With PBEsol, on the structure from r2SCAN+rVV10, we obtain for rhombohedral SbSiTe3 (No. 148) an electronic permittivity in PBEsol of 18.00.
Calculations on perovskite gadolinium orthochromite with PBEsol, on the structure from r2SCAN yield an electronic permittivity in PBEsol of 7.28.
Calculations on CdZn3Se4 (P-43m) with PBEsol, on the structure from HSEsol yield an electronic permittivity in PBEsol of 7.61.
With PBEsol, on the structure from r2SCAN+U, we obtain for MgVO3 (Cmcm) an electronic permittivity in PBEsol of 3.75.